Computed values

| compound | symmetry | functional | remark | ΔHf [eV/atom] |
|---|---|---|---|---|
| AuInSTe | Cc | WC | doubtful: it includes the strain energy of another functional's geometry | -0.23 |